First-principles data

With transition-state theory on HSE06-D3(BJ)//r²SCAN+rVV10, we obtain for the reaction Ru(C6H6)(chd) → Ru(C6H6)* + chd (Ru(C6H6)(chd) = (benzene)(1,3-cyclohexadiene)ruthenium) at a full inhibitor layer of acetic acid (bound by AcOH + OH* → C2H3O2* + H2O; 3.4 per nm²), less one molecule per cell, on amorphous SiO2 with 4.1 OH per nm² (1.45 nm² cell, gas at 10 Pa) (remark: not checked against measurements; from a constrained structure, not a true saddle; one patch of a glass that a learned potential made; the constraint may raise the top; the slab has a lower form; the true top may be higher; with estimated vibrations) a log10 of the rate constant of the reaction from the adsorbed state in s⁻¹ (250 °C) of -17.4.